formula & symmetry & functional & remark & ν (Hill average) & longitudinal sound velocity vl (polycrystalline) [km s⁻¹] & polycrystalline transverse sound velocity [km s⁻¹] & Debye temperature derived from elastic moduli [K] \\
\hline
TaTiSi2 & Amm2 & GGA-PBEsol & - & 0.274 & 6.269 & 3.500 & 473.5 \\
LiMgHgP & F-43m & GGA-PBEsol & - & 0.334 & 3.719 & 1.857 & 237.9 \\
Ca₃EuSn₈ & P-3m1, #164 & r²SCAN & - & 0.279 & 3.534 & 1.956 & 207.3 \\
PtPdAgZn & Pmmm, #47 & GGA-PBEsol & - & 0.361 & 4.352 & 2.027 & 276.8 \\
ordered SrMnSn₀.₇₅Ge₀.₂₅ & I4mm, #107 & GGA-PBEsol & not the ground state & 0.258 & 3.663 & 2.091 & 235.1 \\
ZrMn₄Cu & F-43m, #216 & SevenNet-l3i5 (machine-learned potential) & - & 0.365 & 5.816 & 2.685 & 387.4 \\
Ni8LiCu3 & P-3m1 & GGA-PBEsol & - & 0.304 & 5.853 & 3.106 & 470.5 \\
Co₄In₃Ge & Pmmm, #47 & GGA-PBEsol & - & 0.313 & 4.901 & 2.556 & 353.4 \\